At the r2SCAN+rVV10 level, MgPo2Rb2 (Ibam) shows an electron m* (∥ c) of 0.19 mₑ, an electron effective mass along [100] of 0.21 mₑ and an electron effective mass along b of 0.21 mₑ.
At the r2SCAN shifted to the HSE06 gap level, Ba3O7Tc2 (I4/mmm) shows an absorption threshold for vertical transitions at α = 1 μm⁻¹ of 3.21 eV, a calculated absorption edge offset above Eg of 0.34 eV, an absorption threshold for vertical transitions at α = 10 μm⁻¹ of 3.31 eV, an α at 589 nm (direct transitions only) of 0.00 per μm and a maximum theoretical PV efficiency for a 0.5-micrometer-thick absorber (direct absorption only) of 2.6 %.
At the r2SCAN meta-GGA level, Ti2Zn (Cmcm) shows an optical reflectivity R at 450 nm of 59 %, an optical reflectivity R at 550 nm of 57 %, an optical reflectivity R at 633 nm of 53 % and an optical reflectivity R at 650 nm of 54 %.
At the r2SCAN meta-GGA level, Cu5Pd6W (Cmmm) shows an average imaginary part of the interband relative permittivity (800–2500 nm) of 48.
According to r2SCAN meta-GGA, Ra3CaTa2O9 (P-3m1) has an ab-plane hole mass of 2.6 mₑ and a hole eff. mass (c direction) of 3.2 mₑ.
According to r2SCAN meta-GGA, BaAg3Si (P4/nmm) has an imaginary part of the dielectric constant due to interband transitions at 0.5 eV of 19, an imaginary part of the dielectric constant due to interband transitions at 0.75 eV of 15, an imaginary part of the dielectric constant due to interband transitions at 1 eV of 7.6, an imaginary part of the dielectric constant due to interband transitions at 1.25 eV of 14, an imaginary part of the dielectric constant due to interband transitions at 1.5 eV of 17 and an imaginary part of the dielectric constant due to interband transitions at 2 eV of 21.
According to r2SCAN meta-GGA, Ag3F6Rh (Fmmm) has an energy above the convex hull of 60 meV atom⁻¹, a cohesive energy (E_coh) of 3.34 eV per atom and a calculated density of 5.95 g/cc.
According to r2SCAN+U, CaFe2HO12P3 (P21/c) has an electric field gradient Vzz at Ca of 2.49 ×10²¹ V/m², an asymmetry parameter η of the Ca EFG tensor of 0.40, a Ca quadrupolar coupling magnitude of 2.45 MHz, a frequency of the uppermost Ca NQR line of 0.517 MHz, an electric field gradient Vzz at H of 3.38 ×10²¹ V/m² and an asymmetry parameter η of the H EFG tensor of 0.11.